DFT results

Si on W's site in amorphous Ru46W28N26, mean over sites / RPBE on r²SCAN geometries (remark: not checked against measurements; a learned potential made the glass; other atoms move most in some hops; some hops end in hardly any well; only 2 sites gave a value; sites were chosen for an easy hop of the host's atom) / barrier to jump into a neighbouring W vacancy: 0.75 eV